According to r2SCAN+rVV10, Cu3Pd(P2O7)2 (P1) (remark: the magnetic order is undecided) has a net magnetic moment of 0.05 μB per atom.